First-principles data

[HISS] ordered Hf0.6Ti0.4SSe in Cm, (010) biaxial strain, ε = -3%: computed band gap = 0.77 eV
[HSE06 hybrid DFT] cadmium aluminum oxide in P-42m: computed band gap = 4.10 eV
[DFT (PBEsol)] WMnN2 in P63/mmc: computed band gap = 0.00 eV
[SCAN] W5SiN6 in P3m1: computed band gap = 0.00 eV
[r2SCAN meta-GGA] ordered Hf0.5Ti0.5ZrPtSi3 in Cm: computed band gap = 0.00 eV
[optB88-vdW] C6H11NSe5 in P1: computed band gap = 1.50 eV
[DD-RSH-CAM] C4H6O2 in P21/c: computed band gap = 7.12 eV
[GW (G0W0 from HSE06)] ordered MgSe0.25S0.25Te0.5 in P1: computed band gap = 3.47 eV
[r2SCAN meta-GGA] CuRuF6 in P-31c: computed band gap = 0.00 eV
[r2SCAN meta-GGA] Sc5SiSeS3 in Cm: computed band gap = 0.00 eV
[r2SCAN meta-GGA] Ga3PAs2 in P-3m1: computed band gap = 0.00 eV
[LAK] Pt5Co3 in Cmmm, FM: computed band gap = 0.00 eV
[BEEF-vdW] Hf2V3Os in R-3m: computed band gap = 0.00 eV
[r2SCAN meta-GGA] Hf3NiCoSi4 in Cm: computed band gap = 0.00 eV
[PBEsol+SOC] Cu2Pt3Mo in P4/mmm: computed band gap = 0.00 eV
[HSE06 hybrid DFT] Mg2Zn2S3Te in R3m: computed band gap = 1.21 eV